gas-phase electron-impact dissociative ionization CHF2OCH3 + e⁻ → CH3⁺ + CHF2O + 2e⁻, parent molecule: difluoromethyl methyl ether
functional: CCSD(T)//ωB97X-D3(BJ)
thermodynamic energy threshold E_thr at 0 K: 13.73 eV

Si in Fd-3m, perfect screw dislocation, Burgers vector 1/2⟨110⟩, line along ⟨110⟩, lowest core structure found, dipole array with cores 19 Å apart
functional: r²SCAN
remark: not checked against measurements
elastic energy prefactor Kb²/(4π) of the dislocation line: 0.483 eV/Å
dislocation excess volume per unit length: 2.1 Å³/Å

wurtzite aluminum nitride, migration of the C_N–V_N pair, path: the lowest for long-range travel within one plane, charge +2
functional: GGA-PBEsol
remark: a rival form or path lies close; not checked against measurements
volume of migration, defined as +∂Em/∂p: 1.5 Å^3
strain derivative of the migration barrier for biaxial strain in the (001) plane (tensile positive): -28 meV/%
(∂Em/∂ε)_min over orientations, uniaxial stress along [100], tension positive: -28 meV/%
(∂Em/∂ε)_max over orientations, uniaxial stress along [100], tension positive: 16 meV/%

Si dangling bond back-bonded to two N and one O near the Si4O5N2/Si(001) interface, 1.9 Å into the amorphous Si4O5N2 from interface 1, total charge 0, reaction: Si-H + NH3 → Si-NH2 + H2
functional: RPBE
remark: one path at one site in one model; a route with other bond changes is lower; an end point may not be fully relaxed; more than one step, with one saddle converged; not checked against measurements
energy of the activated complex (ref. charge-neutral passivated site alone and free NH3): 2.79 eV

the reaction SiCH3* + H* → CH4* + Si* on Si-terminated tetragonal MoSi2(112) precovered with 14.5 O per nm², 1.24 nm² cell
functional: optB88-vdW//rev-vdW-DF2
remark: the same calculation in rev-vdW-DF2 missed its lab check on clean surfaces' barriers; the surface itself rearranges; the layer rearranges into a higher form than its reference, and a lower one may exist; the layer has a lower arrangement that the search missed; may include a further rebuilding of the surface; a lower minimum lies just before the saddle
transition-state energy relative to the separately adsorbed reactants: 2.08 eV

elementary step CH3CHCH* + * → CH3CHC* + H* on Al3Ti(110) with Al termination
functional: optB88-vdW//rev-vdW-DF2
remark: the same calculation in rev-vdW-DF2 missed its lab check
energy barrier for the surface reaction from the adsorbed initial state: 0.41 eV

non-crystalline TiO2 with 4.1 surface OH groups per square nanometer, TiCl4 adsorbed on a full inhibitor layer of acetic acid (bound by AcOH + OH* → C2H3O2* + H2O; 4.1 per nm²), less one molecule per cell,, 10 Pa gas pressure, 1.46 nm² cell
functional: transition-state theory on ωB97M-V//r2SCAN+rVV10
remark: not checked against measurements; one patch of a glass that a learned potential made; with estimated vibrations
log₁₀ of the equilibrium fractional surface coverage of the undissociated molecule at 250 °C, reactions excluded: -5.4

one bromine atom incorporated on the tungsten sublattice of tetragonal WSi2 at 3.1 Å below the silicon-terminated (112) face, off-site relaxation of Br
functional: RPBE on rescaled rev-vdW-DF2 geometries
remark: the same calculation in rev-vdW-DF2 missed its lab check on pure metals; metastable, as a structure with a displaced host atom lies over 1 eV lower
E_sub (Br from HBr(g) − ½H2(g), W to W(s)): 6.16 eV

orthorhombic Hf0.5Zr0.5O2 capacitor with TiN(111) electrodes, O atom (bonded to 2 Hf at 1.99 to 2.10 Å and 1 Zr at 2.13 Å; 3.6 Å into the orthorhombic Hf0.5Zr0.5O2 from the electrode's outer plane that the polarization points away from) in a stack
functional: r²SCAN
remark: one small model of the interface; the stack's own moments are left out
ground-state Bader charge of O: -1.36 e
number of electrons gained by the core-ionized atom in bands within ~1 eV of EF: 0.00

the gas-phase reaction SeHF → Se + HF
functional: CCSD(T)//PBE0-D3(BJ)
remark: not checked against measurements; the products need a change of spin
Δ‡H at 298 K (one step): 198.6 kJ mol⁻¹

InMe3 adsorbed on bare Si0.5Ge0.5(100), with buckled dimers (p(2×2)), coverage 0.82 per nm², reacted: split into InCH3 (on Ge and Si), CH3 (on Ge) and CH3 (on Si), 2 In-C bonds opened
functional: r2SCAN+rVV10
remark: one random arrangement of the alloy
change in nonlocal dispersion energy on adsorption: -0.39 eV

alpha-quartz silica in P3_221, No. 154, point defect Fe_Si, μ_tot(q = -1) = 5 μB, μ_tot(q = -2) = 4 μB
functional: HSE
(−/2−) CTL above the VBM: 7.04 eV
(−/2−) CTL below the CBM: 0.79 eV